Calculated properties

formula, space group, functional, theoretical energy band gap [eV]
TaNi2Cu, #119, HSE12s, 0.00
ordered Sr2OI0.5Br1.5, #8, LDA, 3.21